Crystal, Case, Method, Remark, Result
CH2C(CH)C(CH2)O* + O* → CH2C(C)C(CH2)O* + OH* on Ru(10-11), -, harmonic transition-state theory on r2SCAN+rVV10//rev-vdW-DF2, the same calculation in rev-vdW-DF2 missed its lab check on barriers, "log10(kf/s⁻¹) at 200 °C, per site at unit coverages -3.0; log10(kf/s⁻¹) at 300 °C, per site at unit coverages -0.2; log10(kf/s⁻¹) at 400 °C, per site at unit coverages 1.8; log10 of the reverse rate constant in s⁻¹ at 300 °C, per site at unit coverages 0.0"
fluorine-assisted abstraction BH3* + F* → BH2* + HF* on Mo(110) precovered with 7.1 F per nm², A = 1.12 nm², harmonic transition-state theory on optB88-vdW//rev-vdW-DF2, "the same calculation in rev-vdW-DF2 missed its lab check on clean surfaces' barriers; the layer rearranges into a higher form than its reference, and a lower one may exist", "log10(kf/s⁻¹) at 200 °C, per site at unit coverages -1.3; log10(kf/s⁻¹) at 300 °C, per site at unit coverages 1.4; log10(kf/s⁻¹) at 400 °C, per site at unit coverages 3.3"
reaction Rh(acac)* → Rh(CH3C(O)CHC(CH2)O)* + H* on Rh(211), acac: acetylacetonate, harmonic transition-state theory on rev-vdW-DF2, this method missed its lab check on barriers, "log10 of the forward rate coefficient in s⁻¹ at 200 °C 9.5; log10 of the forward rate coefficient in s⁻¹ at 300 °C 10.0; log10 of the forward rate coefficient in s⁻¹ at 400 °C 10.4; log10 of the reverse rate constant in s⁻¹ at 300 °C, per site at unit coverages 4.8"